PBEsol on r2SCAN+rVV10 geometries predicts that a slab model of the monoclinic HfO2 (-111) surface (P21/c, free-standing, 6 cation layers) (2 H2O per side, doping 2 Y_Hf and 1 V_O per 44 Å² cell, dopants in the top cation layer) (remark: the same calculation in r2SCAN+rVV10 missed its lab check; includes a lasting rearrangement of the host) has an E_seg(Y) relative to the slab's central layers (negative means segregation is preferred) of -0.864 eV per Y.